First-principles data

crystal & space group & theory & remark & relative energy E_rel (reference: P4/mmm structure) [meV atom⁻¹] \\
\hline
tetragonal sodium bismuth titanate & P4mm & DFT (LDA) & doubtful: it includes the strain energy of another functional's geometry & -27.20 \\
tetragonal Ba₂ZrTiO₆ & P4mm & DFT-PBE & - & -0.02 \\